TiTaGe2Si2 [No. 22] was studied in PBEsol, where its lattice constant a equals 4.889 Å, its unit-cell parameter b equals 8.431 Å, its lattice parameter c equals 8.669 Å, its volumetric mass density equals 7.997 g/cm³, its mean NN distance equals 2.572 Å and its shortest interatomic contact equals 2.557 Å. Within r2SCAN+rVV10, a neutral Si-on-Ge antisite in Si2GeSn [P-4m2] (32-atom cell, from the pure elements) (remark: doubtful: it includes the strain energy of another functional's geometry) is found to have an E_form of 0.1 eV. Within LDA, the (110) surface of TaVRu2 [P4/mmm] (4.1 Å film) is found to have a density of states within about 0.2 eV of the Fermi energy of 1.292 states/eV per atom. Within PBE0@PBE, a (010) slab of HfZrO4 [No. 59] (slab thickness = 5.4 Å) is found to have an EA of 1.2 eV.